[r²SCAN+rVV10] O-terminated TiN(111) with 1 ML O on the sites of the next N layer and H on 1/3 of the O atoms, reaction OH* + Hacac → acac* + H2O (Hacac = acetylacetone (enol)), supercell area of 0.93 nm²: interatomic distance across the newly formed Ti–O bond in the relaxed product = 2.16 Å
[LAK on r²SCAN geometries] In-Ga-Zn oxide (amorphous, 5:1:3 metal atomic ratio), O atom (bonded to 3 In; 3.09 Å from the defect) at interstitial H (charge +1; as a hydroxyl; nearest metals In at 2.5 Å, In at 2.5 Å, In at 3.0 Å, In at 3.0 Å and In at 3.0 Å) (remark: such values missed their lab check; a learned potential made the glass): oxygen-17 quadrupolar coupling C_Q = 5.83 MHz